First-principles data

We ran HSE06 hybrid DFT on the (010) face of Ni2PtCo3Fe4 [Amm2, orthorhombic] (7.2 Å thick) (remark: doubtful: it includes the strain energy of another functional's geometry) and found that its surface energy is 1.94 J/m².
We ran WC on NbZrN2 [P63mc, hexagonal] and found that its electronic density of states near the Fermi level (within about 0.4 eV) is 0.394 states/eV per atom.
We ran HSE12 on a neutral vacant copper site (Va_Cu) in a sheet of copper germanate (CuGeO3) (simulation box of 30 atoms) (remark: not the ground state) and found that its ionization potential (IP) is 8.33 eV.
When a phosphorus-for-nitrogen substitution (P_N) (site 2 of 2) in CdSiN2 [Pna21, orthorhombic] (substitution level 1/16) is calculated with r2SCAN meta-GGA, the ΔE_sub is 2.24 eV.
We ran BEEF-vdW on the (11-20) surface of Nb4AlC2P [P-6m2] (7.9 Å film) (remark: doubtful: it includes the strain energy of another functional's geometry) and found that its surface energy is 2.58 J/m².
We ran DFT (PBEsol) on the (10-10) face of Mg2K2Si2O7 [P-31m, trigonal] (8.8 Å thick) and found that its ionization potential (IP) is 4.21 eV.
When the (010) surface of PtSbSe [Pmn21] (10.3 Å film) is calculated with optB88-vdW, the work function Φ is 4.36 eV.
When BaSrPd2P2 [P-3m1] is calculated with WC (remark: doubtful: it includes the strain energy of another functional's geometry), the ΔEf is -1.05 eV atom⁻¹.
When a neutral vacant platinum site (Va_Pt) in Ga6PdPtBa2 [R-3m, rhombohedral] (supercell size: 40 atoms, reference: pure elements) is calculated with rev-vdW-DF2 (remark: doubtful: it includes the strain energy of another functional's geometry), the defect formation energy is 1.91 eV.
When a neutral vacant zinc site (Va_Zn) (site 2 of 2) in Zn3CuHf4 [P4/mmm, tetragonal] (simulation box of 32 atoms) is calculated with r²SCAN+SOC, the electronic density of states near the Fermi level (within about 0.4 eV) is 0.763 states/eV per atom.
We ran r2SCAN meta-GGA on Ti2Rh5Si [Pbam] and found that its electronic density of states near the Fermi level (within about 0.4 eV) is 0.393 states/eV per atom.
We ran WC on Mg2Cd2SeTe3 [Pm] and found that its computed band gap is 1.22 eV.
When Sn3AgAu3 [R-3, rhombohedral] is calculated with PET-OMat-S (machine-learned potential), the K0 is 52 GPa.
When a tin-for-bismuth substitution (Sn_Bi) in AlBiF6 [R-3, rhombohedral] (substitution level 1/4) is calculated with r²SCAN+rVV10, the cell spin magnetic moment is 1 μB and the largest on-site spin moment is 0.304 μB.
We ran SevenNet-l3i5 (machine-learned potential) on Co2ZrHf5 [Cm, monoclinic] and found that its speed of sound (shear waves, polycrystal) is 1.412 km s⁻¹ and its Debye temperature ΘD from the average sound velocity is 177.4 K.
When TaSc10Ge5 [C2/m, monoclinic] (near configuration) is calculated with r2SCAN meta-GGA, the shortest Ta–Ta distance is 2.808 Å.
We ran HSE06 hybrid DFT on KGeF2I [P21/m] and found that its computed band gap is 2.64 eV.
We ran r2SCAN meta-GGA on a zinc-for-tin substitution (Zn_Sn) (site 1 of 3) in Sn4Ga3MgSr2 [C222, orthorhombic] (substitution level 1/12) and found that its electronic density of states near the Fermi level (within about 0.4 eV) is 0.329 states/eV per atom.
When Ga4La3 [Immm, orthorhombic] is calculated with HSE06 hybrid DFT, the computed band gap is 0.00 eV.
We ran HSE06 hybrid DFT on a neutral vacant zirconium site (Va_Zr) in MoV4Zr [F-43m, cubic] (supercell size: 24 atoms, reference: pure elements) (remark: doubtful: it includes the strain energy of another functional's geometry) and found that its defect formation energy is 5.63 eV.
We ran DFT (PBEsol) on a thin (101)-oriented layer of Ir2Ti2Mg (thickness t ≈ 11 Å (ordered-cell indices), Co substitution at the outermost Ir sites) and found that its electronic density of states near the Fermi level (within about 0.2 eV) is 0.820 states/eV per atom.
When a neutral lithium interstitial (Li_i) in RhIrBaO6 [P312, trigonal] (supercell size: 27 atoms, reference: pure elements) is calculated with vdW-DF3-opt1 (remark: doubtful: it includes the strain energy of another functional's geometry), the defect formation energy is -2.47 eV.
We ran PET-OMat-S (machine-learned potential) on a neutral vanadium-on-manganese antisite (8-fold site) in Mn4VTi3 [P4/mmm, tetragonal] (supercell size: 32 atoms, reference: pure elements) and found that its defect formation energy is 1.06 eV.
We ran DFT-LDA on Sr5Si4 [C2/m, monoclinic] (remark: doubtful: it includes the strain energy of another functional's geometry) and found that its ΔEf is -0.54 eV atom⁻¹.